Computed values

a shorted capacitor of polar (Pca21) Hf0.5Zr0.5O2 (111) between Ir(111) electrodes, 8 cation planes thick, ordered alloy, fcc Ir strained to fit the film, abrupt single-domain model, polarization counted from cubic fluorite
functional: LDA on r²SCAN+rVV10 geometries
remark: not checked against measurements
out-of-plane internal field E_int in the film (positive if parallel to the polarization): 0.6 MV/cm

InEt3 adsorbed on bare wurtzite ZnO(10-10), coverage 0.75 per nm², intact
functional: RPBE-D3//r²SCAN+rVV10
remark: not checked against measurements; partly dissociated, with a bond stretched by over 18%; at best metastable, as a reacted form is lower in r2SCAN+rVV10
adsorption energy (negative if bound): -2.21 eV

borophosphosilicate glass with three B and two P to 14 Si (modelled as Si28B6P4O75), one Cl2 molecule, at one cell's lowest site, centred 2.91 Å from the nearest atom of the undisturbed glass, closest contact Cl to O 2.66 Å
functional: PBE0-D3(BJ) on r²SCAN+rVV10 geometries
remark: not checked against measurements; the glass is a bond-switching model
energy of solution from the gas phase (negative if energetically favourable): -0.38 eV

cyclo[CCCHCH(O)CHCH]* → CCHCH(O)CHCHC* on Ru(10-15)
functional: r²SCAN+rVV10//rev-vdW-DF2
remark: the same calculation in rev-vdW-DF2 missed its lab check
intrinsic activation energy of the surface step, from the adsorbed reactant: 0.81 eV

gas-phase dissociation AlH(NHtBu) → AlH + NHtBu
functional: ωB97M-V//ωB97X-D3(BJ)
remark: not checked against measurements
D_0: 2.64 eV

amorphous InGaZnO4 of low density (5.24 g/cm³), 11 non-hydroxyl O atoms (those within 4 Å of the defect) at interstitial H (charge +1; as a hydroxyl; nearest metals Ga at 2.3 Å, Zn at 2.6 Å, Zn at 2.8 Å, Ga at 3.3 Å and In at 3.5 Å)
functional: r2SCAN
remark: not checked against measurements; a learned potential made the glass; without the cell's charged background, about 0.2 eV higher per unit of positive charge
mean O 1s binding energy shift in the initial-state approximation, relative to the same atoms without the defect: 0.13 eV

TiN (100), bare, reaction [C6H6N]* + Zr(NMe2)4 → NMe2* + [C6H6N]Zr(NMe2)3* (Zr(NMe2)4 = tetrakis(dimethylamido)zirconium) at a full inhibitor layer of aniline (bound by aniline → C6H6N* + ½ H2; 4.5 per nm²), less one molecule per cell,, 1.78 nm² cell
functional: r²SCAN+rVV10
remark: an unconfirmed saddle
reacting Zr-N distance at the transition state (shorter of two): 2.36 angstrom
transition-state Zr-N distance of the reacting pairs, longer of the two: 3.13 angstrom
reacting N–Ti bond distance at the saddle point: 3.03 angstrom

a regular Sn-Al bond with added H near the interface of amorphous Al2O3 on SnO(001), 0.7 Å into the SnO from interface 1
functional: HSE06+D3(BJ)
remark: one site in one model; the passivant doesn't stay bonded at the defect; the defect moves or rebonds away from this site; not checked against measurements
energy cost of removing the bound H as a free atom with the Fermi energy at the valence band edge Ev of SnO: 2.29 eV
energy gain on capture of a neutral H atom from vacuum (Fermi level at the centre of the SnO gap, positive if exothermic): 2.17 eV
E_bind(H) (isolated-atom reference, exothermic positive, EF = E_CBM of SnO): 2.05 eV

RhAl intermetallic (Pm-3m), freestanding (100) thin film (t = 0.45 nm), 3 atomic layers, both faces Al-terminated
functional: r2SCAN
remark: this method missed its lab check on elements' work functions; the relaxation wasn't fully converged; magnetic here, unlike the bulk, perhaps spuriously
workfunction ϕ: 4.03 eV

otherwise clean Ge(001)-2×1, reaction SiH2* → SiH* + H* (decomposition of an adsorbed fragment; the group's H moves to a surface Ge atom that is bonded to its site) bridging neighbouring atoms of two dimers in one row (Ge and Sn), 2.56 nm² cell
functional: rev-vdW-DF2//r²SCAN+rVV10
remark: not checked against measurements; other bonds change too; the initial surface has a lower form; the surface rearranged as it relaxed
reaction energy: 0.62 eV

amorphous In-Ga-Zn oxide (In:Ga:Zn = 1:3:6), O atom (bonded to 1 In, 1 Ga and 1 Zn; 2.58 Å from the defect) at an O vacancy (charge 0; the missing O was bonded to 2 Ga and 1 Zn; nearest metals Ga at 1.3 Å, Ga at 1.3 Å, Zn at 3.0 Å, Zn at 3.0 Å and Zn at 3.5 Å)
functional: r2SCAN
remark: such values missed their lab check; a learned potential made the glass; includes a lasting rearrangement of the glass
NQCC C_Q for ¹⁷O: 4.47 MHz
quadrupolar asymmetry parameter ηQ: 0.21

H_i in a-In-Ga-Zn-O (In:Ga:Zn = 5:1:3), 168-atom sample no. 3
functional: HSE06
remark: a learned potential made the glass; not checked against measurements; the RPA puts such levels lower in energy; the trap may ionise in a larger cell
EC − ε(+1/-1) with each charge state at its lowest-energy site: -1.07 eV

4H-SiC (P63mc), Pd interstitial (Pd_i), with the pure elements as reservoirs
functional: HSE06
remark: a lower state may be missing; a hybrid suits this metal reservoir poorly; not checked against measurements
energy of defect formation with the Fermi level at the gap centre: 7.28 eV
energetically most favorable charge state, Fermi level halfway between VBM and CBM: 0.00 e
ΔEf(q = +2) with the Fermi energy at the VBM: 6.18 eV
ΔEf(q = +1) with the Fermi energy at the VBM: 6.37 eV
ΔEf(q = 0) with the Fermi energy at the VBM: 7.28 eV

CF3COOH(g) dissociating to CF3(g) and HOCO(g), parent molecule: trifluoroacetic acid
functional: CCSD(T)//ωB97X-D3(BJ)
remark: not checked against measurements
D_0: 3.89 eV

a 6-atom Cu cluster on bare α-Al2O3(0001), lowest form found, unreacted with the surface
functional: PBEsol
remark: the same calculation in r2SCAN+rVV10 missed its lab check; the flat form isn't level
energy per atom to break the cluster up completely into isolated adatoms on the surface: 1.68 eV
energy cost of splitting off one atom as an isolated adatom: 2.66 eV
excess energy per atom relative to the bulk metal: 1.19 eV
cohesive energy per atom of the adsorbed cluster, including its bonding to the surface, vs. free atoms (positive = bound): 2.88 eV
binding energy relative to separate adsorbed clusters of 4 and 2 atoms (positive if bound): 2.21 eV
binding energy relative to separate adsorbed clusters of 3 and 3 atoms (positive if bound): 3.00 eV

bare (110) face of molybdenum, reaction HfCl4 → HfCl3* + Cl* at a full inhibitor layer of pyridine (bound by pyridine → C5H4N* + ½ H2; 4.6 per nm²), 1.54 nm² cell, gas at 10 Pa
functional: transition-state theory on rev-vdW-DF2//r²SCAN+rVV10
remark: not checked against measurements; other bonds change too; with estimated vibrations
log10 kr (reverse reaction, kr in s⁻¹) at 250 °C: 0.8